{"compound": "chalcopyrite N₂SnZn", "method": "r²SCAN with spin–orbit coupling", "valence spin splitting [meV]": 0.00, "conduction spin splitting [meV]": 0.00}
{"compound": "CKN", "space_group": "Pmmn", "method": "r²SCAN with spin–orbit coupling", "valence spin splitting [meV]": 0.00, "valence spin splitting coefficient α [eV Å]": 0.00, "conduction spin splitting [meV]": 0.00, "conduction spin splitting coefficient α [eV Å]": 0.00}
{"compound": "Cl₃F₂K₂Sb", "space_group": "P2₁2₁2₁", "method": "r²SCAN with spin–orbit coupling", "valence spin splitting [meV]": 10, "conduction spin splitting [meV]": 31, "conduction spin splitting coefficient α [eV Å]": 0.24}
{"compound": "F₅SrY", "space_group": "P4/mmm", "method": "r²SCAN with spin–orbit coupling", "valence spin splitting [meV]": 0.00, "valence spin splitting coefficient α [eV Å]": 0.00, "conduction spin splitting [meV]": 0.00, "conduction spin splitting coefficient α [eV Å]": 0.00}
{"compound": "C₁₃H₉Cu₂IN₄", "space_group": "P2₁/m", "method": "r²SCAN with spin–orbit coupling", "valence spin splitting [meV]": 0.00, "valence spin splitting coefficient α [eV Å]": 0.00, "conduction spin splitting [meV]": 0.00, "conduction spin splitting coefficient α [eV Å]": 0.00}
{"compound": "Na2ZnAlF7", "space_group": "Imma", "method": "r²SCAN with spin–orbit coupling", "valence spin splitting [meV]": 0.00, "valence spin splitting coefficient α [eV Å]": 0.00, "conduction spin splitting [meV]": 0.00, "conduction spin splitting coefficient α [eV Å]": 0.00}
{"compound": "CdFr₂Rb₂Sb₂", "space_group": "R3̄m", "method": "r²SCAN with spin–orbit coupling", "valence spin splitting [meV]": 0.00, "valence spin splitting coefficient α [eV Å]": 0.00, "conduction spin splitting [meV]": 0.00, "conduction spin splitting coefficient α [eV Å]": 0.00}
{"compound": "Na2CeBr6", "space_group": "R-3", "method": "r²SCAN with spin–orbit coupling", "valence spin splitting [meV]": 0.00, "valence spin splitting coefficient α [eV Å]": 0.00, "conduction spin splitting [meV]": 0.00, "conduction spin splitting coefficient α [eV Å]": 0.00}
{"compound": "Cs₂O₅Rb₂Sb₂", "space_group": "Cm", "method": "r²SCAN with spin–orbit coupling", "valence spin splitting [meV]": 0.00, "conduction spin splitting [meV]": 15, "conduction spin splitting coefficient α [eV Å]": 0.15}
{"compound": "Rb2CdSnSe4", "space_group": "I-42m", "method": "r²SCAN with spin–orbit coupling", "valence spin splitting [meV]": 0.00, "conduction spin splitting [meV]": 0.00}
{"compound": "AsBeKO₄", "space_group": "I4̄", "method": "r²SCAN with spin–orbit coupling", "valence spin splitting [meV]": 0.00, "conduction spin splitting [meV]": 0.00}
{"compound": "C₁₂H₉I₂N₃Pb", "space_group": "Cc", "method": "r²SCAN with spin–orbit coupling", "valence spin splitting [meV]": 7, "valence spin splitting coefficient α [eV Å]": 0.13, "conduction spin splitting [meV]": 3}
{"compound": "CsAgCeBr6", "space_group": "P-31c", "method": "r²SCAN with spin–orbit coupling", "valence spin splitting [meV]": 0.00, "valence spin splitting coefficient α [eV Å]": 0.00, "conduction spin splitting [meV]": 0.00, "conduction spin splitting coefficient α [eV Å]": 0.00}
{"compound": "Ag₂GeS₂Te", "space_group": "Imm2", "method": "r²SCAN with spin–orbit coupling", "valence spin splitting [meV]": 47, "valence spin splitting coefficient α [eV Å]": 1.6, "conduction spin splitting [meV]": 56, "conduction spin splitting coefficient α [eV Å]": 1.9}
{"compound": "MgBeS2", "space_group": "Cm", "method": "r²SCAN with spin–orbit coupling", "valence spin splitting [meV]": 0.00, "valence spin splitting coefficient α [eV Å]": 0.08, "conduction spin splitting [meV]": 0.00}
{"compound": "C₁₀H₁₀N₂O₆", "space_group": "P2₁/c", "method": "r²SCAN with spin–orbit coupling", "valence spin splitting [meV]": 0.00, "valence spin splitting coefficient α [eV Å]": 0.00, "conduction spin splitting [meV]": 0.00, "conduction spin splitting coefficient α [eV Å]": 0.00}
{"compound": "Au₂Br₃Se", "space_group": "P1̄", "method": "r²SCAN with spin–orbit coupling", "valence spin splitting [meV]": 0.00, "valence spin splitting coefficient α [eV Å]": 0.00, "conduction spin splitting [meV]": 0.00, "conduction spin splitting coefficient α [eV Å]": 0.00}
{"compound": "SnGe2Se2S", "space_group": "Cmc21", "method": "r²SCAN with spin–orbit coupling", "valence spin splitting [meV]": 0.00, "valence spin splitting coefficient α [eV Å]": 0.06, "conduction spin splitting [meV]": 8, "conduction spin splitting coefficient α [eV Å]": 0.06}
{"compound": "AsNbO₅", "space_group": "Pna2₁", "method": "r²SCAN with spin–orbit coupling", "valence spin splitting [meV]": 0.00, "conduction spin splitting [meV]": 3}
{"compound": "Cs2Tl3Cl5", "space_group": "C2/m", "method": "r²SCAN with spin–orbit coupling", "valence spin splitting [meV]": 0.00, "valence spin splitting coefficient α [eV Å]": 0.00, "conduction spin splitting [meV]": 0.00, "conduction spin splitting coefficient α [eV Å]": 0.00}
{"compound": "Cl₆NaThTl", "space_group": "P3̄1c", "method": "r²SCAN with spin–orbit coupling", "valence spin splitting [meV]": 0.00, "valence spin splitting coefficient α [eV Å]": 0.00, "conduction spin splitting [meV]": 0.00, "conduction spin splitting coefficient α [eV Å]": 0.00}
{"compound": "Tl2PbThSe4", "space_group": "P2/m", "method": "r²SCAN with spin–orbit coupling", "valence spin splitting [meV]": 0.00, "valence spin splitting coefficient α [eV Å]": 0.00, "conduction spin splitting [meV]": 0.00, "conduction spin splitting coefficient α [eV Å]": 0.00}
{"compound": "AgF₃Zn", "space_group": "P4/mbm", "method": "r²SCAN with spin–orbit coupling", "valence spin splitting [meV]": 0.00, "valence spin splitting coefficient α [eV Å]": 0.00, "conduction spin splitting [meV]": 0.00, "conduction spin splitting coefficient α [eV Å]": 0.00}
{"compound": "GaNH2", "space_group": "P3m1", "method": "r²SCAN with spin–orbit coupling", "valence spin splitting [meV]": 0.00, "conduction spin splitting [meV]": 0.00}